DFT results

NiAs-type MoN (P63/mmc) by LDA (remark: doubtful: it includes the strain energy of another functional's geometry) → formation energy -1.05 eV/atom [experiment: MoN (phase not stated): formation enthalpy = -17 kcal/mol, or -0.369 eV/atom]
HfTiO2S2 (No. 65) by MACE-MPA-0 (machine-learned potential) → lowest optical phonon at the zone centre (negative if imaginary) -237.3 cm⁻¹
GeSi3C3Sn (Cm) by r²SCAN → theoretical band gap 0.00 eV
AuAg (No. 221) by SCAN → density of states within about 0.2 eV of the Fermi level 0.277 states/eV per atom, mean Fermi velocity 13.09 10⁵ m/s
K4AgAuBi2 (No. 12), (100)-plane biaxial strain: +1% by LAK → hole mass (harmonic mean over directions) 1.222 m_e
In4Ga4P5As3 (Cm), +0.8% uniaxial strain along [010] by PBE → lattice constant a 14.26 Å, lattice constant b 8.278 Å, lattice constant c 7.126 Å, density 4.690 g/cm³, mean distance to the nearest neighbour 2.473 Å, shortest distance from As to its first shell of neighbours 2.486 Å
Pb3SnTi2O9 (P4/mmm) by HSE06 → theoretical smallest direct gap 2.904 eV
YScTa2O8 (No. 3), (001) plane strained biaxially by +1.5%, remaining dimensions unchanged by PBEsol (remark: doubtful) → electron effective mass 2.62 m_e
DyFeCo4 (No. 187), (0001)-plane biaxial strain: -0.5% by SevenNet-l3i5 (machine-learned potential) → volume 13.9 Å³/atom
ScNbO4 (scandium orthoniobate) (No. 65), ε_[100] = -0.75%, uniaxial by PBE → energy relative to the unstrained cell 0.896 meV/atom, uniaxial stress, positive in tension -3.098 GPa
WMoSe4 (No. 187), (0001)-plane biaxial strain: +3.6% by SevenNet-0+D3(BJ) (machine-learned potential) → lowest optical phonon at the zone centre (negative if imaginary) 14.82 cm⁻¹
RuAl (ruthenium monoaluminide) (No. 198), using the RuSi cell parameters by PET-MAD-S 1.6 (machine-learned potential) → lowest optical phonon at the zone centre (negative if imaginary) 117.3 cm⁻¹